Computed values

compound & space group & case & method & remark & result \\
\hline
AlN₂Sc & - & (001) slab, approximately 8 Å thick, {100} in cubic notation, with indium replacing the outermost scandium & HSE06 & - & EA 1.90 eV \\
ZrNi5Al4 & P4/mmm & (110) surface, 8.2 Å film & N12 & - & density of states within about 0.2 eV of the Fermi energy 0.690 states/eV per atom \\
monoclinic S₂SnSr & Cm & - & HSE06 & - & atomic volume 26.8 Å³ per atom \\
tetragonal B₂IrLaRu & I4̄m2 & - & LDA & - & density of states within about 0.2 eV of the Fermi energy 0.267 states/eV per atom \\
triclinic MgPd₈Pt₂ & P1̄ & neutral vacancy on the palladium sublattice (site 4 of 4), 33-atom simulation cell & PBEsol & - & density of states within about 0.4 eV of the Fermi energy 1.274 states/eV per atom \\
tetragonal HfNbZn₂ & P4/mmm & neutral vacancy on the zinc sublattice, supercell size: 32 atoms, reference: pure elements & r2SCAN & - & E_f 2.40 eV \\
β-NaFeO2-type MgN₂Si & - & substitutional lutetium impurity at the magnesium site, 1 of 8 replaced & r2SCAN & - & cell spin magnetic moment 1 μB; maximum atom-resolved spin moment 0.153 μB \\
tetragonal HfSe(100) & I4₁md & d_slab = 10.6 Å & LDA & doubtful: the gap is so narrow that the bands may be crossed or inverted & calculated energy band gap 0.03 eV \\